According to r²SCAN+D3(BJ), BaSb2As2O11 in R-3m, #166 has a direction-averaged hole mass mh (harmonic mean) of 2.161 m0. At the LDA level, Ga3Al4As7 (gallium aluminum arsenide) in R3m, #160 shows a direction-averaged hole mass mh (harmonic mean) of 0.153 m0. At the r2SCAN level, CuGaSTe in I2_12_12_1, #24 shows a direction-averaged hole mass mh (harmonic mean) of 0.240 m0. At the HSEsol level, In3Al4SbAs6 in Cm, #8 shows a direction-averaged hole mass mh (harmonic mean) of 0.307 m0.